First-principles data

amorphous InGaZnO₄ generated with a cooling rate of 3 K/ps, In atom (with a share of the trapped electrons; neighbours O at 2.10, 2.21, 2.22 and 2.24 Å; nearest metal In at 2.80 Å; 4.08 Å from the defect) at interstitial H (charge -1; as a hydroxyl; nearest metals Ga at 2.4 Å, Ga at 2.5 Å, Zn at 2.5 Å, Ga at 2.6 Å and In at 2.7 Å)
functional: LAK on r2SCAN geometries
remark: such values missed their lab check, which had only other elements; a learned potential made the glass; metals trap two of the electrons, and in HSE06 such forms are almost never as stable as charge +1; includes a lasting rearrangement of the glass; the sign means little, as η is near 1
C_Q (e²qQ/h) of ¹¹⁵In: -247 MHz
quadrupolar asymmetry parameter η_Q: 0.91